First-principles data

At the r2SCAN+U level, TlCrF4 (C2/c) shows a C11 of 78.9 GPa, a C12 of 27.6 GPa, a C13 of 27.2 GPa, a C22 of 75.7 GPa, a C23 of 34.8 GPa and a C33 of 72.5 GPa.